First-principles data

ScNi4Zn in F-43m, cubic was studied in DFT-r2SCAN, where its elastic constant (C11) equals 250 GPa, its elastic constant (C12) equals 128 GPa and its elastic constant (C44) equals 86.7 GPa.
Within r2SCAN+U, CaMnO2 in P21/m, monoclinic is found to have a mean Bader charge (Ca) of 1.51 e, a mean Bader charge (Mn) of 1.47 e and a mean Bader charge (O) of -1.49 e.
Cs4Ag3NpBr12 in Im-3m, cubic was studied in r2SCAN+U, where its mean Bader charge (Cs) equals 0.88 e, its mean Bader charge (Ag) equals 0.60 e, its mean Bader charge (Np) equals 2.10 e and its mean Bader charge (Br) equals -0.62 e.
Sc2CrMn3 in C2, monoclinic was studied in DFT-r2SCAN, where its bulk modulus equals 63 GPa.
Within DFT-r2SCAN, La5Pd5Pt2 in C2/m is found to have a colour CIELAB (L*) of 73, a colour CIELAB (a*) of 4, a colour CIELAB (b*) of 1 and a colour CIELAB (C*) of 5.
Pd3CuAu in C2/c, monoclinic was studied in DFT-r2SCAN, where its reflectance (450 nm) equals 56 %, its reflectance (550 nm) equals 63 %, its reflectance (633 nm) equals 66 % and its reflectance (650 nm) equals 67 %.
BiPuCl6 in R-3, rhombohedral was studied in DFT-HSE06, where its theoretical least direct gap equals 3.51 eV.
Within DFT-r2SCAN, CdZnO2 in P-4m2, tetragonal is found to have a mean electron effective mass of 0.11 m_e.
Within DFT-r2SCAN, Pd9Cu2Zn in P4/mmm, tetragonal is found to have an interband ε2 (0.5 eV) of 88, an interband ε2 (0.75 eV) of 45, an interband ε2 (1 eV) of 29, an interband ε2 (1.25 eV) of 26, an interband ε2 (1.5 eV) of 23 and an interband ε2 (2 eV) of 17.
NbVF6 in P-1, triclinic was studied in r2SCAN+U, where its volume equals 14 Å³/atom.
SnTaV2O8 in Cmmm, orthorhombic was studied in r2SCAN+U, where its colour CIELAB (L*) equals 52, its colour CIELAB (a*) equals -4, its colour CIELAB (b*) equals -2 and its colour CIELAB (C*) equals 4.
Within DFT-r2SCAN, Zr2Pt2Zn in P4/mbm, tetragonal is found to have a states at the Fermi level per eV per atom of its element (Zr 4d) of 0.96, a states at the Fermi level per eV per atom of its element (Pt 5d) of 0.16 and a states at the Fermi level per eV per atom of its element (Zn 3d) of 0.010.
KYZnCl6 in P-31c was studied in r2SCAN + SOC, where its valence spin splitting equals 0.00 meV, its valence spin splitting coefficient α equals 0.00 eV Å, its conduction spin splitting equals 0.00 meV and its conduction spin splitting coefficient α equals 0.00 eV Å.
Within DFT-r2SCAN, MgTeO4 in P21/c, monoclinic is found to have an electron density of states mass of 0.45 m_e, an effective density of conduction states at 300 K of 7.5e+18 per cm³, a distance to the next conduction band of 3.02 eV, a hole mass of 2.0 m_e, a hole density of states mass of 2.0 m_e and an effective density of valence states at 300 K of 6.9e+19 per cm³.
Within r2SCAN+U, PbV6O11 in C2/m, monoclinic is found to have an electrons per atom (filled shells, O 2p) of 5.0 and a band centre from the Fermi level (filled shells, O 2p) of -4.76 eV.
Pr4C2Cl5 in Immm, orthorhombic was studied in DFT-r2SCAN, where its mean Bader basin volume (Pr) equals 21.3 Å³, its mean Bader basin volume (C) equals 15.4 Å³ and its mean Bader basin volume (Cl) equals 30.1 Å³.
Within DFT-r2SCAN, Cu3CrS4 in P-43m, cubic is found to have a site moments (Cu) of -0.07 μB, a site moments (Cr) of 1.35 μB and a site moments (S) of -0.05 μB.
BaSc(AsO4)2 in C2/m, monoclinic was studied in DFT-r2SCAN, where its electron mass (at 2° from [101]) equals 0.96 m_e, its electron mass (along b) equals 8.4 m_e and its electron mass (at 18° from [10−1]) equals 11 m_e.
KH4C2PO6 in P21, monoclinic was studied in DFT-r2SCAN, where its hole mass (at 2° from the normal to the ab plane) equals 8.9 m_e, its hole mass (at 2° from a) equals 27 m_e and its hole mass (along b) equals 28 m_e.
Within DFT-r2SCAN, VO2F in Pbcm is found to have a r2SCAN gap without the coupling of 3.15 eV.
NiMnSe4 in P2/m, monoclinic was studied in r2SCAN+rVV10, where its elastic constant (C11) equals 40.9 GPa, its elastic constant (C12) equals 28.1 GPa, its elastic constant (C13) equals 30.3 GPa, its elastic constant (C22) equals 139 GPa, its elastic constant (C23) equals 37.6 GPa and its elastic constant (C33) equals 127 GPa.
Ag2Sc2US6 in C2/m, monoclinic was studied in DFT-r2SCAN, where its nearest neighbours (Ag–S) equals 2.46 Å, its nearest neighbours (Sc–S) equals 2.59 Å and its nearest neighbours (U–S) equals 2.70 Å.
Within r2SCAN+rVV10, RbK4CuO2Se in P4/mmm, tetragonal is found to have a field gradient Vzz (O) of 5.30 ×10²¹ V/m², a field gradient's asymmetry (O) of 0.00, a quadrupole coupling size (O) of 3.28 MHz, a highest NQR line (O) of 0.985 MHz, a field gradient Vzz (Se) of 2.32 ×10²¹ V/m² and a field gradient's asymmetry (Se) of 0.00.
Within DFT-r2SCAN, Ag2CuSn in P4/mmm is found to have a states at Fermi level with spin-orbit coupling of 0.30 per eV per atom.